With r²SCAN+U, we obtain for InO4VZn (space group C2/m, monoclinic) a mean atomic volume of 11.7 Å³/atom.